First-principles data

Within r2SCAN+rVV10, GaGe2SbTe6 (space group R3, no. 146) is found to have an E_hull (compound itself excluded from the hull) of 29 meV atom⁻¹.
Within r2SCAN+U, BiVO3 (space group P21/c) (remark: with spin-orbit coupling) is found to have an E_hull (compound itself excluded from the hull) of 87 meV atom⁻¹.
Within DFT-r2SCAN, Al3Ga3Os4Ru5Si9 (space group P-1, no. 2) is found to have an E_hull (compound itself excluded from the hull) of 11 meV atom⁻¹.
Within r2SCAN+U, Ni2La3O7 (space group P2_1/m, no. 11) is found to have an E_hull (compound itself excluded from the hull) of 3 meV atom⁻¹.
Within r2SCAN+rVV10, Mg3Tl2Te4 (space group Ibam, no. 72) (remark: with spin-orbit coupling) is found to have an E_hull (compound itself excluded from the hull) of 67 meV atom⁻¹.
Sc10O6Se9 (space group C2/m) was studied in r2SCAN+rVV10, where its E_hull (compound itself excluded from the hull) equals 43 meV atom⁻¹.
Tl2SeO3 (space group P-3, no. 147) was studied in r2SCAN+rVV10 (remark: with spin-orbit coupling), where its E_hull (compound itself excluded from the hull) equals 41 meV atom⁻¹.
Within DFT-r2SCAN, SnGa2BeAs4 (space group I-42m, no. 121) is found to have an E_hull (compound itself excluded from the hull) of -1 meV atom⁻¹.
Within DFT-r2SCAN, SnIrHf (space group F-43m, no. 216) is found to have an E_hull (compound itself excluded from the hull) of -32 meV atom⁻¹ and a Fermi-level density of states of 1.18 per eV per atom.
RbBiO3 (space group Pm-3m) was studied in DFT-r2SCAN (remark: with spin-orbit coupling), where its E_hull (compound itself excluded from the hull) equals 93 meV atom⁻¹.
Ge2Sb2TeSe4 (space group P-3m1) was studied in HSE06+D3, where its E_hull (compound itself excluded from the hull) equals 41 meV atom⁻¹.
GaIn15Zn4O4N16 (space group P1, no. 1) was studied in r2SCAN+rVV10, where its E_hull (compound itself excluded from the hull) equals 31 meV atom⁻¹.
Within DFT-r2SCAN, Pb3Ac (space group R-3m, no. 166) (remark: with spin-orbit coupling) is found to have an E_hull (compound itself excluded from the hull) of 53 meV atom⁻¹.
Ni6BaKCs4O12 (space group P-1, no. 2) was studied in r2SCAN+U, where its E_hull (compound itself excluded from the hull) equals 42 meV atom⁻¹.
SnYNaTe3 (space group Imm2, no. 44) was studied in r2SCAN+rVV10, where its E_hull (compound itself excluded from the hull) equals 35 meV atom⁻¹.
TiSrO3 (space group R3c, no. 161) was studied in DFT-r2SCAN, where its E_hull (compound itself excluded from the hull) equals -47 meV atom⁻¹.
Tc2ScSiC (space group Cmcm, no. 63) was studied in DFT-r2SCAN, where its E_hull (compound itself excluded from the hull) equals 46 meV atom⁻¹ and its Fermi-level density of states equals 0.58 per eV per atom.
Within HSE06+D3, ZrK2O3 (space group Cmc2_1, no. 36) is found to have an E_hull (compound itself excluded from the hull) of 36 meV atom⁻¹.
Within r2SCAN+U, Cu3K5O4 (space group P2_1, no. 4) is found to have an E_hull (compound itself excluded from the hull) of 31 meV atom⁻¹.
GaAsO4 (space group P2_1/c, no. 14) was studied in DFT-r2SCAN, where its E_hull (compound itself excluded from the hull) equals 23 meV atom⁻¹.
Within rev-vdW-DF2, Nb11Ta7Te24 (space group Pm, no. 6) is found to have an E_hull (compound itself excluded from the hull) of 22 meV atom⁻¹ and a Fermi-level density of states of 0.50 per eV per atom.
Bi2In2RbCs5As2 (space group C2/m, no. 12) was studied in r2SCAN+rVV10, where its E_hull (compound itself excluded from the hull) equals 25 meV atom⁻¹.
ZnHgCuBr5 (space group C222, no. 21) was studied in r2SCAN+rVV10, where its E_hull (compound itself excluded from the hull) equals 33 meV atom⁻¹.
Within DFT-r2SCAN, Hf3Al8N12 (space group P31m, no. 157) is found to have an E_hull (compound itself excluded from the hull) of 134 meV atom⁻¹.
Sn4GaInK2 (space group Cc, no. 9) was studied in r2SCAN+rVV10, where its E_hull (compound itself excluded from the hull) equals -12 meV atom⁻¹.
UMnPb2O6 (space group R3, no. 146) was studied in r2SCAN+U, where its E_hull (compound itself excluded from the hull) equals 36 meV atom⁻¹.
AlHgCsTe3 (space group P2_1/c, no. 14) was studied in DFT-r2SCAN (remark: with spin-orbit coupling), where its E_hull (compound itself excluded from the hull) equals 41 meV atom⁻¹.
Within r2SCAN+rVV10, KGeNbO5 (space group P-1, no. 2) is found to have an E_hull (compound itself excluded from the hull) of 37 meV atom⁻¹.
Within r2SCAN+rVV10, ScOBr (space group Pnma, no. 62) is found to have an E_hull (compound itself excluded from the hull) of 80 meV atom⁻¹.
Within r2SCAN+D4, Si3C2S2 (space group P-4m2, no. 115) is found to have an E_hull (compound itself excluded from the hull) of 90 meV atom⁻¹.
Within r2SCAN+rVV10, GaBi2O5 (space group Cmc2_1, no. 36) (remark: with spin-orbit coupling) is found to have an E_hull (compound itself excluded from the hull) of 105 meV atom⁻¹.
Within r2SCAN+rVV10, Ag4Pt3IrAs (space group Amm2, no. 38) is found to have an E_hull (compound itself excluded from the hull) of 149 meV atom⁻¹ and a Fermi-level density of states of 0.40 per eV per atom.